Simulation summary

- ferroelectric LiNbO3 (R3c), +3% biaxial strain in the (11-20) plane: GLLB-SC mean electron effective mass 1.36 m_e
- rhombohedral Mg6SSe5 (No. 146): r2SCAN+D3(BJ) mean electron effective mass 0.23 m_e